{"compound": "MgZnSc₄Se₈", "space_group": "F4̄3m", "method": "DFT-PBEsol", "ΔHf [eV/atom]": -1.48}